First-principles data

monoclinic CdZn3Se2Te2 (space group Pm, #6) ((010) in-plane biaxial strain of -3.6%, no out-of-plane cell relaxation) was studied in DD-r2SCANH, where its theoretical energy gap equals 1.94 eV.

Within DFT (PBEsol), rhombohedral La2CoSi (space group R3m, #160) is found to have a c44 of 3.52 GPa.

tetragonal LaCoCd5 (space group P4/mmm, #123) was studied in DFT (r2SCAN) (remark: doubtful: the run may have ended in a false, metastable or unconverged electronic or spin state), where its net magnetization equals 0.21 μB per atom.

tetragonal PbSiGe6 (space group I-4, #82) was studied in rMS-RPBEl, where its density of states N(E) averaged over approximately EF ± 0.4 eV equals 0.044 states/eV per atom.

monoclinic Sc6As3TeSe2 (space group C2/m, #12) was studied in DFT (r2SCAN), where its atomic volume equals 21.3 A^3/atom.

Within MACE-MPA-0 (machine-learned potential), cubic TiTaMnPt (space group F-43m, #216) (remark: doubtful: the cell is unstable against strain in DFT) is found to have a vL (polycrystal) of 3.771 km/s, a transverse sound velocity vt of the polycrystalline aggregate of 1.039 km/s and a Debye temperature from elastic constants of 142.4 K.

Within DFT (r2SCAN), Ti3Ir2NiInAl2 (space group Amm2) is found to have a formation enthalpy of -0.76 eV atom⁻¹.

Within PET-MAD-S 1.6 (machine-learned potential), orthorhombic Tl2H2I3Br (space group Fmm2, #42) (-1% (001) biaxial strain) (remark: without LO-TO splitting) is found to have a highest optical phonon frequency at Γ of 1280 cm-1.

Within r2SCAN+D3(BJ), monoclinic CaHfSi2O7 (space group C2, #5) is found to have a theoretical energy gap of 5.84 eV.

Within DFT (r2SCAN), orthorhombic ErCoZn (space group Imma, #74) (remark: doubtful: it relaxed to a cell whose proportions differ from the given one's by over 8%) is found to have a formation enthalpy of -0.23 eV atom⁻¹.

tetragonal CsMg4PAs2 (space group P4/mmm, #123) was studied in DFT (PBEsol), where its atomic volume equals 25.7 A^3/atom.

Within hybrid DFT (HSE06), monoclinic TaNb3As2P2 (space group Cm, #8) (-3.6% (001) biaxial strain) is found to have a theoretical energy gap of 0.00 eV.

Within DFT (PBEsol), orthorhombic La2Rh4Zn5In (space group Cmmm, #65) is found to have a K0 of 120 GPa.

Within MACE-MPA-0 (machine-learned potential), tetragonal CdZn2STe2 (space group I-4m2, #119) (uniaxial [001] strain of +3%) is found to have an energy difference ΔE with respect to the unstrained lattice of 2.540 meV/atom and an applied uniaxial stress (σ > 0 for tension) of 1.000 GPa.

monoclinic CsCuAlF6 (space group C2, #5) was studied in PBEsol+D3, where its net magnetization equals 0.11 μB per atom.

trigonal SrLaAg2Ga2 (space group P-3m1, #164) was studied in SevenNet-0 (machine-learned potential), where its lowest optical phonon frequency at Γ (imaginary shown as negative) equals 45.60 cm-1.

SrScAs (space group P4/nmm) was studied in DFT (LDA), where its density of states N(E) averaged over approximately EF ± 0.2 eV equals 0.846 states/eV per atom.

monoclinic Ni4TeS3 (space group Pm, #6) (uniaxial [100] strain of +0.75%) was studied in TM, where its density of states N(E) averaged over approximately EF ± 0.2 eV equals 0.735 states/eV per atom.

monoclinic Sr2Ca2Cd2As2SbP (space group Cm, #8) was studied in WC (remark: doubtful: it includes the strain energy of another functional's geometry), where its formation enthalpy equals -0.94 eV atom⁻¹.

2H-WS2 (space group P63/mmc) (+2.25% shear strain between [11-20] and [0001]) was studied in HSE06+D3, where its nearest-neighbor distance averaged over all atoms equals 2.390 Å, its shortest S–neighbor distance in the first coordination shell equals 2.390 Å and its longest S bond length in the first coordination shell equals 2.391 Å.

Sr2NbO4 (space group I4/mmm) was studied in MACE-MPA-0 (machine-learned potential), where its atomic volume equals 15.0 A^3/atom.

cubic ScZrNi2 (space group Fm-3m, #225) was studied in AM05, where its density of states N(E) averaged over approximately EF ± 0.2 eV equals 0.871 states/eV per atom and its Fermi-surface average of vF equals 3.850 10⁵ m/s.

trigonal Y2CN2O2 (space group P-3m1, #164) (+6.75% [11-20]/[1-100] shear strain) was studied in SevenNet-l3i5 (machine-learned potential), where its energy difference ΔE with respect to the unstrained lattice equals 9.076 meV/atom and its shearing stress equals 2.986 GPa.

Within hybrid DFT (HSE06), rhombohedral SrY2P (space group R-3m, #166) (fixed CaY2P cell) is found to have a theoretical energy gap of 0.00 eV.

Within DFT (r2SCAN), LiInSSe (space group I212121) (+3% uniaxial strain along [100], other dimensions held) is found to have a static relative permittivity of 8.1.

cubic Ba4C3F (space group Pm-3m, #221) (fixed Ba4O3F cell) was studied in hybrid DFT (HSE06), where its theoretical energy gap equals 0.00 eV.

rhombohedral V2CO (space group R3m, #160) was studied in DFT (PBEsol) (remark: without LO-TO splitting), where its highest optical phonon frequency at Γ equals 719 cm-1.

Within WC, hexagonal BaCaS2 (space group P63/mmc, #194) is found to have a theoretical energy gap of 1.97 eV.

tetragonal CrWSb4 (space group I422, #97) was studied in DFT (r2SCAN), where its mass density equals 9.495 g/cc, its nearest-neighbor distance averaged over all atoms equals 2.885 Å, its mean interatomic distance between chromium and its 10 nearest neighbouring atoms equals 2.889 Å and its mean interatomic distance between tungsten and its 10 nearest neighbouring atoms equals 2.889 Å.

Within PET-MAD-S 1.6 (machine-learned potential), Ge3Si2C (space group I-4m2) (+0.5% biaxial strain in the (001) plane) is found to have an energy difference ΔE with respect to the unstrained lattice of 0.474 meV/atom and a ⟨σ∥⟩ (tension positive) of 0.839 GPa.

Within v2-sregTM, trigonal HfTi4S4Se6 (space group P3m1, #156) (uniaxial [1-100] strain of -3.6%) is found to have a density of states N(E) averaged over approximately EF ± 0.4 eV of 0.299 states/eV per atom.

monoclinic YLuO4 (space group C2/m, #12) was studied in PBEsol0+SOC (remark: doubtful: it includes the strain energy of another functional's geometry), where its formation energy referenced to the C2/m phases of YO2 and LuO2 equals 1.847 meV/atom.